Q: What does PBE0-D3(BJ) give for the gas-phase reaction CH2CCHNH2 → CH2CCH + NH2 (remark: not checked against measurements)?
A: The reaction enthalpy at 298 K is 326.4 kJ/mol and the reaction entropy at 298 K and 1 bar is 157 J/(mol K).

Q: What does r2SCAN-D4//ωB97X-D3(BJ) give for the gas-phase insertion SiCl(CH3)3 + GeH2 → CH3GeH2SiCl(CH3)CH3?
A: The reaction enthalpy at 298 K is -163.0 kJ/mol.

Q: What does CCSD(T)//ωB97X-D3(BJ) give for the gas-phase silylation VCl4 + Si2Cl6 → V(SiCl3)Cl3 + SiCl4 (remark: not checked against measurements)?
A: The reaction enthalpy at 298 K is 11.7 kJ/mol.

Q: What does PBE0-D3(BJ)//ωB97X-D3(BJ) give for the gas-phase insertion SiH(N(CH3)2)3 + SiCl2 → CH3N(CH3)Si(N(CH3)2)(SiHCl2)N(CH3)CH3?
A: The reaction enthalpy at 298 K is -161.5 kJ/mol.

Task: estimate the CCSD(T)//ωB97X-D3(BJ) result for the gas-phase proton-transfer reaction TaFI₄ + HF → TaF₂I₃ + HI (remark: the same calculation in ωB97M-V missed its lab check on transition metals' reaction enthalpies).
Answer: reaction enthalpy at 298 K -43.6 kJ/mol

Task: estimate the PBE0-D3(BJ)//ωB97X-D3(BJ) result for the gas-phase protolysis WH2Cp2 + CH3SH → WH(CH3S)Cp2 + H2 (remark: the same calculation in ωB97M-V missed its lab check on transition metals' reaction enthalpies).
Answer: reaction enthalpy at 298 K -28.9 kJ/mol

Task: estimate the PW6B95-D3(BJ)//ωB97X-D3(BJ) result for the gas-phase proton-transfer reaction Ti(OH)F₃ + H₂O → Ti(OH)₂F₂ + HF (remark: the same calculation in ωB97M-V missed its lab check on transition metals' reaction enthalpies).
Answer: reaction enthalpy at 298 K 42.3 kJ/mol

Task: estimate the CCSD(T)//ωB97X-D3(BJ) result for the gas-phase protolysis Nb(OH)3Cl2 + H2O → Nb(OH)4Cl + HCl (remark: the same calculation in ωB97M-V missed its lab check on transition metals' reaction enthalpies).
Answer: reaction enthalpy at 298 K 12.5 kJ/mol

Task: estimate the PW6B95-D3(BJ)//ωB97X-D3(BJ) result for the abstraction MoO₂Cl₂(g) + GeH₃(g) → MoO₂Cl(g) + GeH₃Cl(g) (remark: the same calculation in ωB97M-V missed its lab check on transition metals' reaction enthalpies).
Answer: reaction enthalpy at 298 K 0.7 kJ/mol

Task: estimate the PBE0-D3(BJ)//ωB97X-D3(BJ) result for the gas-phase protolysis Hf(N(CH3)2)3Cp + HI → Hf(N(CH3)2)2CpI + HN(CH3)2 (remark: the same calculation in ωB97M-V missed its lab check on transition metals' reaction enthalpies).
Answer: reaction enthalpy at 298 K -114.8 kJ/mol

Q: What does ωB97M-V//ωB97X-D3(BJ) give for the gas-phase oxidative addition W(CO)5 + H2S → WH(SH)(CO)5 (remark: this method missed its lab check on transition metals' reaction enthalpies; the path may end in a higher isomer of the product)?
A: The reaction enthalpy at 298 K is -91.8 kJ/mol, the Gibbs energy of reaction at 100 °C and 1 bar is -39.7 kJ/mol, the Gibbs energy of reaction at 200 °C and 1 bar is -25.7 kJ/mol, the Gibbs energy of reaction at 300 °C and 1 bar is -12.0 kJ/mol and the Gibbs energy of reaction at 400 °C and 1 bar is 1.5 kJ/mol.

Task: estimate the CCSD(T)//ωB97X-D3(BJ) result for the gas-phase protolysis InF2I + HI → InFI2 + HF.
Answer: reaction enthalpy at 298 K -89.7 kJ/mol